DFT results

* MgNiP [No. 129]: r²SCAN electrons per atom (filled shells, Ni 3d) 9.0, band centre from the Fermi level (filled shells, Ni 3d) -2.27 eV, electrons per atom (filled shells, P 3p) 4.4, band centre from the Fermi level (filled shells, P 3p) -4.52 eV
* BaCu₅Al₂ [No. 71]: r²SCAN field gradient Vzz (Ba) -4.40 ×10²¹ V/m², field gradient's asymmetry (Ba) 0.18, quadrupole coupling size (Ba) 25.1 MHz, highest NQR line (Ba) 12.6 MHz, field gradient Vzz (Al) -2.37 ×10²¹ V/m², field gradient's asymmetry (Al) 0.10